{"formula": "ZnTe with a CdTe content of 10% and copper doping of 10^19.3 cm⁻³, for a growth temperature of 1000 °C and an anion share of 0.2", "xc": "VASP (PBEsol with hybrid band edges)", "log10 of the hole concentration in cm⁻³": 17.60, "base-10 logarithm of the compensating charge per cubic centimeter": 18.79, "log10 of the solid solubility limit in atoms/cm³": 18.84, "dopant supersaturation [eV]": 0.122}
{"formula": "lanthanum rhodium silicide LaRhSi", "sg": "P2₁3, cubic", "xc": "PBEsol", "magnetic moment [μ_B/atom]": 0.00}
{"formula": "Sr₃NTe", "sg": "Pm3̄m, cubic", "xc": "r2SCAN+rVV10", "density ρ [g cm⁻³]": 4.86, "cohesive energy [eV per atom]": 3.74, "DOS at the Fermi level [per eV per atom]": 0.363}
{"formula": "AlN/GaN heterostructure at −2% strain (NbC gate, 13 ML barrier, In in layer 4 of the channel)", "xc": "PBEsol", "remark": "planes in order from the GaN", "sheet carrier density [10¹²/cm²]": 23.0, "average potential barrier height [eV]": 2.07, "lowest buckling distance among the nitride planes [Å]": 0.59, "2DEG depth z_2DEG [Å]": 7.84}
{"formula": "tetragonal LiYO₂", "xc": "HSE06", "calculated Eg^dir [eV]": 6.00}
{"formula": "ordered In₀.₅Ga₀.₅F₃", "sg": "R3̄, rhombohedral", "xc": "r2SCAN", "calculated Eg^dir [eV]": 5.59}
{"formula": "rhenium gallium silicide Re₄Ga₃Si₅", "sg": "P4mm, tetragonal", "xc": "r2SCAN", "magnetic moment [μ_B/atom]": 0.00}
{"formula": "Tl3SbTeS2", "sg": "Cm", "case": "(22-1) surface", "xc": "r2SCAN+rVV10", "semilocal ionisation potential IP = E_vac − EV [eV]": 4.33, "semilocal EA [eV]": 3.89}